Simulation summary

Compound, Symmetry, Functional, Remark, Result
cubic ZrMoCo4, "F-43m, cubic", PBEsol+SOC, -, calculated energy gap 0.00 eV
monoclinic ordered CdSnAs0.5PSb0.5, "C2, monoclinic", PBEsol, -, G_VRH 24.07 GPa; Hill-averaged Young's modulus 63.01 GPa; maximum zone-centre phonon frequency ω_max of the modelled cell 307.4 cm⁻¹; ΔH_mix relative to Cd2Sn2As3Sb (C2) and Cd2Sn2P3Sb (C2) 5.363 meV atom⁻¹; Poisson's ratio (Hill) 0.309; polycrystalline longitudinal sound velocity 4.024 km s⁻¹
ScBiO4, C2/c, LDA, -, calculated Eg^dir 0.858 eV
monoclinic GdTaO4, "P2/c, monoclinic", PBEsol, without LO-TO splitting, top zone-centre optical mode 792 cm⁻¹